First-principles data

[DFT (r2SCAN)] Mg-doped polar orthorhombic Hf0.5Zr0.5O2 (Pca2₁) with Mg on 6.25% of cation sites and charge-compensating vacancies on 3.12% of O sites, (111) film at -2% biaxial strain, one quasi-random Hf15Zr15Mg2O62 cell, single domain, axis 1 the long one and 3 along the polarization as counted from fluorite (remark: not checked against measurements): second-order elastic constant C44 = 77 GPa, second-order elastic constant C55 = 78 GPa, second-order elastic constant C66 = 98 GPa
[RPBE + harmonic transition-state theory on rescaled r2SCAN geometries and vibrations] Ta (P42/mnm), interstitial H diffusion, no tunneling, in the slowest direction, nearly isotropic (remark: the same calculation in r2SCAN missed its lab check on activation energies): log10 diffusivity (m²/s, T = 100 °C) = -12.5, log10 diffusivity (m²/s, T = 400 °C) = -9.6, log10 diffusivity (m²/s, T = 800 °C) = -8.4, diffusion activation energy Q (from the slope of the Arrhenius plot at 400 °C) = 0.46 eV, log10 of the diffusion pre-exponential factor D0 (m²/s) at 400 °C = -6.2
[r2SCAN+rVV10] amorphous InGaZnO4 with 6.9 OH per nm², band of the umbrella of CH3 bonded to Al (one mode per cell) at the reacting site after the step O-H* + O-AlMe2* → (O)2AlMe* + CH4 (earlier: AlMe3 monomer binds at O-H and loses Me as CH4), 1.2 nm² cell (remark: not checked against measurements; one small patch, and a learned potential made the glass; noisy force constants; the product may have lower forms): surface-normal component of the infrared intensity per cell = 3.6 km/mol
[r2SCAN on HSE06 geometries] bixbyite In2O3, F–Mo complex (F_i–Mo_In), charge 0, spin 1, on the In site with 6 O at a mean 2.19 Å, about C1 symmetry, nucleus: In with 6 O at 2.13 to 2.23 Å, 3.4 Å from the atom with the most spin (remark: the isotropic part lacks core polarization): A_iso(¹¹⁵In) = 114 MHz, axial hyperfine parameter b for indium-115 (with A∥ = a + 2b) = 1.68 MHz
[r2SCAN+rVV10 with HSE06 band edges] 2H-MoTe2 (P63/mmc), La at the Mo position (La_Mo) (remark: the carriers may be the host's own; less sure for a partly filled d or f shell; this method missed its lab check): charge-state transition level (−1/0) referenced to the VBM = 0.51 eV, charge-state transition level (−1/0) under the CBM = 0.68 eV, charge-state transition level (−2/−1) referenced to the VBM = 0.79 eV, charge-state transition level (−2/−1) under the CBM = 0.40 eV
[r2SCAN with a full core hole] a-In–Ga–Zn–O with cation ratio In:Ga:Zn = 1:4:1, O atom (neighbours Ga at 1.79 Å (which has 4 O), Ga at 1.84 Å (4 O), Ga at 1.93 Å (5 O); 2.23 Å from the defect) at an O vacancy (charge +2; the missing O was bonded to 3 Ga; nearest metals Ga at 2.4 Å, Ga at 2.7 Å, Ga at 2.9 Å, Ga at 3.3 Å and Ga at 3.5 Å), 1 eV broadening, energy scale calibrated to ZnO's measured peak (remark: not checked against measurements; a learned potential made the glass): oxygen K-edge photoabsorption cross section at peak 1 of 3 = 1.35 Mb, σ_abs at O K-edge peak 2 of 3 = 1.09 Mb, peak absorption cross section σ_peak at the oxygen K edge (3rd peak out of 3) = 0.54 Mb
[rev-vdW-DF2//r2SCAN+rVV10] clean Ag(111), reaction TiCl4 → TiCl3* + Cl* (dissociative adsorption), 1.15 nm² cell (remark: not checked against measurements): adsorption energy of the reactant before it reacts (negative values mean binding) = -0.48 eV, energy of reaction, from isolated reactants to product = -0.12 eV
[TASK on r2SCAN geometries] Mo-doped MgZnO2 (Pmc2₁) with 3.12% of the Zn sites replaced by Mo (6.6×10²⁰ cm⁻³), ordered alloy, periodic array of neutral dopants, at the undoped r2SCAN lattice, site symmetry 1, no spin-orbit coupling (remark: not checked against measurements; another form is close in energy, and other methods may prefer it; its carriers are neither clearly free nor bound): mean energy of the second-lowest majority-spin Mo d level in the conduction band relative to the VBM = 5.51 eV, lower band edge of the next-to-lowest majority-spin Mo d level inside the conduction band, above EV = 5.26 eV, maximum energy of the second-lowest majority-spin Mo d level within the conduction band above the VBM = 5.89 eV, occupation of the second-lowest Mo-d state within the conduction band (majority-spin channel) = 0.0 %, Mo-projected weight of the second-lowest majority-spin Mo d level within the conduction band = 40 %
[RPBE//rev-vdW-DF2] the reaction SiHCl3* → SiCl3* + H* on Co/Si-terminated CoSi(100) precovered with 3.4 CO per nm², 1.17 nm² cell (remark: an earlier saddle may be higher): apparent activation energy relative to the gas-phase reactant = 0.42 eV
[r2SCAN on r2SCAN+rVV10 geometries] glassy Hf2Si2O5N2, reaction Si-O + NH3 → Si-NH2 + H-O of one molecule with one Si-O bond, mean over 3 typical bonds (remark: the same calculation in r2SCAN+rVV10 missed its lab check on reaction energies; a learned potential made the glass; the search is unsure in glasses with a metal; at some sites it includes a lasting rearrangement of the glass): ΔE_rxn (vs. free molecule + empty glass, negative = favourable) = 1.25 eV
[B3LYP-D4/C-PCM] the aqueous cleavage of the Si-O bond of Si(OH)3-OCH3 (a cluster model of deposited SiO2) by water (helped by H3PO4), 3 further explicit waters, etchant at 1 mol/L, associative path (remark: this method missed its lab check): Gibbs energy change at 25 °C on going from the structure at the foot of the ωB97M-V barrier to the one at its top = 64.6 kJ mol⁻¹
[DFT (r2SCAN)] H-decorated V_Ga near the As-terminated interface of Al2O3 on In0.5Ga0.5As(001), 5.4 Å into the In0.5Ga0.5As from interface 1, the upper As-terminated (001) face of In0.5Ga0.5As against Al2O3 (remark: one site in one model; not checked against measurements): binding energy of H relative to a free H atom (positive if bound), charge state -1 before and after binding = 2.84 eV, binding energy of H relative to a free H atom (positive if bound), charge state -2 before and after binding = 3.02 eV
[DFT (r2SCAN)] In-Zn-O in the amorphous phase (In:Zn at. ratio 1:2), O atom (bonded to 1 In and 3 Zn; 2.90 Å from the defect) (the higher in coupling of 2 such) at an O vacancy holding two H (charge +2; as one H on metal and a hydroxyl; the missing O was bonded to 1 In and 3 Zn; nearest metals Zn at 1.9 Å, Zn at 2.0 Å, In at 2.2 Å, Zn at 2.2 Å and Zn at 2.8 Å) (remark: such values missed their lab check; a learned potential made the glass): nuclear quadrupole coupling constant C_Q of ¹⁷O = -1.30 MHz, η (EFG) = 0.18
[hybrid DFT (HSE06)] α-Al2O3 (R-3c), Co on Al's site, charge -2, spin 1, about C3 symmetry, nucleus: Al with 6 O at 1.80 to 2.08 Å, 2.72 Å from the atom with the most spin, mean of 3 alike (remark: the isotropic part lacks core polarization): aluminum-27 A-tensor principal value closest to zero = 0.89 MHz, intermediate-magnitude principal value of the ²⁷Al hyperfine tensor = -1.85 MHz, largest-magnitude principal value of the ²⁷Al hyperfine tensor = -1.90 MHz
[DFT (r2SCAN)] a-In–Ga–Zn–O with cation ratio In:Ga:Zn = 5:1:3, Zn atom (bonded to 4 O; 3.65 Å from the defect) at an O vacancy (charge +2; the missing O was bonded to 1 In, 1 Ga and 1 Zn; nearest metals Ga at 1.8 Å, Zn at 2.1 Å, In at 2.4 Å, Zn at 3.3 Å and In at 3.4 Å) (remark: such values missed their lab check; a learned potential made the glass): C_Q(⁶⁷Zn) = -29.9 MHz, η (EFG) = 0.47
[DFT (r2SCAN)] Pd_Hf in a-Hf41Si11N48, mean over sites (remark: not checked against measurements; a learned potential made the glass; other atoms move most in some hops; some hops don't start from their lowest state; sites were chosen for an easy hop of the host's atom): migration energy for exchange with a neighbouring Hf vacancy = 1.05 eV
[LDA + Kubo-Greenwood on PBEsol geometries] Al2Cu (I4/mcm), random distribution of Ni on the Cu sublattice, 6.2 per 100 lattice sites, or 19% of the Cu sites, atoms at rest, averaged over directions (remark: the extrapolation to zero broadening is over 20% unsure; may be somewhat high, as the method gives the perfect crystal a resistivity too): residual electrical resistivity = 3.7 μΩ·cm, specific residual resistivity of the defects ρ0/c = 0.60 μΩ cm per % of sites
[HSE06-D3(BJ)//r2SCAN+rVV10] α-cristobalite SiO2(101) slab with 4.9 surface NH2 sites per nm², reaction N-H* + SiH2(NEt2)2 → N-SiH2(NEt2)* + HNEt2 (first ligand exchange), 1.63 nm² cell (remark: not checked against measurements; the surface is metastable, as it has a lower form): ΔE_ads of the pre-reaction complex (negative when bound) = -0.96 eV, reaction energy after byproduct desorption, relative to the separated reactants = -0.49 eV, reaction energy ΔE at the best site sampled, with reactants and products at infinite separation = -0.64 eV, reaction energy ΔE from non-interacting reactants to adsorbed products, desorption not included = -0.89 eV, gaseous product desorption energy = 0.40 eV
[hybrid DFT (HSE06)] beta-Ga2O3 (C2/m), Mn on Ga's site, octahedral Ga site, charge +1, 3 unpaired electrons: Mn self-force constant along the softest principal axis = 25.2 eV/Å², middle eigenvalue of the on-site force-constant matrix of Mn = 28.8 eV/Å², Mn self-force constant along the stiffest principal axis = 30.6 eV/Å²
[DFT (r2SCAN)] Zr (P63/mmc), Zn impurity (remark: this method missed its lab check on differences between solutes): equilibrium activation energy for diffusion by the vacancy mechanism, relative to its most stable site = 3.15 eV
[DFT (r2SCAN)] amorphous In-Ga oxide (In:Ga = 1:2), Ga atom (bonded to 4 O and 1 H; to 5 O without the defect; 1.75 Å from the defect) at an O vacancy holding one H (charge -1; as H on metal; the missing O was bonded to 1 In and 3 Ga; nearest metals Ga at 1.7 Å, Ga at 1.9 Å, Ga at 2.2 Å, In at 2.5 Å and Ga at 3.4 Å) (remark: such values missed their lab check; a learned potential made the glass; it may ionize in a larger cell; metals trap two of the electrons, and in HSE06 such forms are almost never as stable as charge +1): nuclear quadrupole coupling constant C_Q of ⁷¹Ga = -8.9 MHz, η (EFG) = 0.66
[r2SCAN+rVV10//rev-vdW-DF2] reaction H2* → 2 H* on Al-terminated Al3Ta(110) precovered with 15.8 Ta per nm², 1.4 nm² cell (remark: the same calculation in rev-vdW-DF2 missed its lab check on clean surfaces' barriers): activation energy of the reverse reaction from the separately adsorbed products = 2.07 eV, apparent activation energy relative to the gas-phase reactant = -0.48 eV
[DFT (r2SCAN)] interstitially incorporated Mg in amorphous Nb2O5, charge +2, mean over cells (remark: a learned potential made the glass): Bader charge of Mg in the initial state of the migration = 1.78 e, net spin moment at the start of migration = 0.0 μ_B, d_min(Mg–X), X = any atom, migration initial state = 2.05 Å, host strain energy at the start of the migration path = 1.38 eV
[r2SCAN on HSE06 geometries] rutile GeO2, Ga–Al complex (Ga_Ge–Al_Ge), charge 0, spin 1, about Cs symmetry, nucleus: Ge with 6 O at 1.83 to 1.95 Å, 1.95 Å from the atom with the most spin (remark: the isotropic part lacks core polarization): ⁷³Ge isotropic HF parameter a = 4.71 MHz, b(⁷³Ge) (hyperfine tensor with A∥ = a + 2b) = 0.16 MHz